Simulation summary

compound, symmetry, method, principal component of the electric field gradient at the iodine site [×10²¹ V/m²], EFG asymmetry (I), magnitude of e²qQ/h at the I site [MHz], highest-frequency I NQR line [MHz]
Ta₂Se₈I, No. 97, r²SCAN+rVV10, -30.6, 0.00, 509, 153